Q: What does PBEsol give for intermetallic Fe7Al (Fm-3m)?
A: The formation enthalpy is 0.01 eV/atom.

Task: estimate the rVV10 result for C7H7IN2O (P-1).
Answer: formation enthalpy -0.25 eV/atom

Task: estimate the MACE-MPA-0 (machine-learned potential) result for intermetallic Mn6Fe3Co2Ni (Cm) (Cm order with 33% unlike pairs).
Answer: formation enthalpy 0.03 eV/atom

Task: estimate the TM result for the bismuth telluride Bi4Te3 (R-3m) (remark: doubtful: it includes the strain energy of another functional's geometry).
Answer: formation enthalpy -0.18 eV/atom